First-principles data

1. InGaZnO$_{4}$ (amorphous), O atom (bonded to 1 In, 1 Ga and 2 Zn at 1.85 to 2.22 Å), defect-free quenched configuration #5: HSE06 on r2SCAN geometries (remark: such values missed their lab check; a learned potential made the glass) quadrupole coupling C_Q of ¹⁷O 2.88 MHz